First-principles data

gas-phase reaction In(CH₃)₃ + N₂H₄ → In(NH₂NH)(CH₃)₂ + CH₄; PW6B95-D3(BJ)//ωB97X-D3(BJ); reaction enthalpy at 298 K: -46.8 kJ/mol
wurtzite AlN co-doped with Ca (16.7% of cation sites) and Ti (16.7% of cation sites), (0001) film, -2% biaxial strain, one Al₃₂Ca₈Ti₈N₄₈ SQS; LDA (remark: not checked against measurements); longitudinal sound speed along c at open circuit: 9.12 km/s
opening of the surface-bound cyclo[SiSiSi] ring into an adsorbed SiSiSi chain on the (101̄5) face of ruthenium; optB88-vdW//rev-vdW-DF2 (remark: not checked against measurements; an adsorbate's atoms are at most weakly bonded to each other); reaction energy (each species adsorbed separately): -0.87 eV
NHNH* → 2 NH* on N/Ti-terminated TiN(100); r²SCAN+rVV10//rev-vdW-DF2 (remark: the same calculation in rev-vdW-DF2 missed its lab check); activation barrier from the adsorbed reactant: 1.57 eV; energy of the transition state relative to the gas-phase reactant: -0.74 eV
gas-phase dissociative electron attachment e⁻ + MgMeCl → MgMe + Cl⁻; B2GP-PLYP-D3(BJ)//ωB97X-D3(BJ) (remark: not checked against measurements); thermochemical threshold energy at 0 K: 1.33 eV
SiH₃OC(CH₃)(CHC(CH₃)(O)) on the Si-terminated NiSi₂(111) surface; rev-vdW-DF2 (remark: this method missed its lab check on binding energies; a lower, chelated state may have been missed); harmonic free energy of adsorption at 10 Pa (200 °C): -0.29 eV; harmonic free energy of adsorption at 10 Pa (300 °C): 0.01 eV; harmonic free energy of adsorption at 10 Pa (400 °C): 0.31 eV
conversion of adsorbed N₂H₄ to 2 NH₂ adsorbates on acac/Rh(111) at a surface ligand density of 1.9 nm⁻², 1.57 nm² cell, acac: acetylacetonate; r²SCAN+rVV10//rev-vdW-DF2 (remark: not checked against measurements; the slab's lower magnetic state isn't used); reaction energy (each species adsorbed separately): -0.94 eV
gas-phase dissociative electron attachment e⁻ + CuCp(PF3) → Cu(PF3)⁻ + Cp; PBE0-D3(BJ)//ωB97X-D3(BJ) (remark: not checked against measurements); thermochemical threshold energy at 0 K: 2.39 eV
Si(100)-(2×1), with one OH and one H on each dimer, and every OH on the same side of the row, C atom (bonded to 3 H and Al; one of 2 alike) of intact adsorbed AlMe2Cl, coverage 0.85 per nm²; r²SCAN+rVV10; shortest bond length C-H: 1.09 Å; longest bond length C-H: 1.10 Å; bond length C-Al: 1.95 Å; height above the adsorbate-free surface's top heavy atom: 2.9 Å
the reaction SiH3Cl* → SiH2Cl* + H* on Si-terminated IrSi(011) (axes b < a < c); optB88-vdW//rev-vdW-DF2 (remark: the same calculation in rev-vdW-DF2 missed its lab check); activation barrier from the adsorbed reactant: 0.05 eV; energy of the transition state relative to the gas-phase reactant: -0.38 eV
gallium-doped wurtzite Al₀.₆₇Sc₀.₃₃N (8.33% of cation sites), (0001) epitaxial film, -3% biaxial strain, alloy modeled by one Al₂₈Sc₁₆Ga₄N₄₈ SQS, polarization reversal of 48 formula units along the lowest path found without constraints; r²SCAN (remark: not checked against measurements); switching barrier: 66.0 meV per formula unit
reaction MoCp(CO)(NO)* → Mo(CO)(NO)* + (Cp)* on Mo(110); harmonic transition-state theory on RPBE//rev-vdW-DF2 (remark: a much lower path may exist; an earlier saddle may be higher; no saddle, and the path may rise further); log10 of the forward rate constant in s⁻¹ (200 °C): -12.2; log10 of the forward rate constant in s⁻¹ (300 °C): -7.9; log10 of the forward rate constant in s⁻¹ (400 °C): -4.9; log10 of the backward rate constant in s⁻¹ (300 °C, per site at unit coverages): -2.9
amorphous In-Ga-Zn-O (In:Ga:Zn = 1:2:1), Ga atom (bonded to 4 O; 3.02 Å from the defect) at an O vacancy (charge +2; the missing O was bonded to 2 Ga and 1 Zn; nearest metals Zn at 2.2 Å, Ga at 2.3 Å, Ga at 2.3 Å, Ga at 3.0 Å and Ga at 3.2 Å); r²SCAN (remark: such values missed their lab check; a learned potential made the glass); quadrupole coupling C_Q of ⁷¹Ga: 8.1 MHz; field-gradient asymmetry η: 0.21
C₂H₆* → 2 CH₃* on the Ru/Si-terminated (110) surface of CsCl-type RuSi; harmonic transition-state theory on RPBE//rev-vdW-DF2; log10 of the backward rate constant in s⁻¹ (300 °C, per site at unit coverages): -5.7; log10 of the reaction probability per collision from the gas (300 °C): -30.3
Al(CH3)3 on a clean GaAs(110) slab, intact molecule, surface coverage 0.74 nm^-2; rev-vdW-DF2//r²SCAN+rVV10 (remark: the same calculation in r2SCAN+rVV10 missed its lab check); adsorption energy (against half a free Al2Me6 molecule): -0.50 eV
second transition state for Al–N bond cleavage in Al(OH)₂(H₂O)-NHAl(OH)₂(H₂O) (AlN cluster model) by NH₃ in aqueous solution, 3 further explicit waters, etchant at 1 mol/L, a path on which the metal first binds the new group; at this point: Al-N breaks; ωB97M-V/SMD//B3LYP-D4; Al-N Wiberg bond order (bond to the leaving group): 0.11; intrinsic atomic orbital charge on the central Al: 1.55 e; intrinsic atomic orbital charge on the leaving N: -1.07 e